First-principles data

According to PET-OMat-S (machine-learned potential), Ag2HgSnSTe3 in Cm (at p = 2 GPa) (remark: without LO-TO splitting) has an ω_max(Γ) of 296 cm^-1.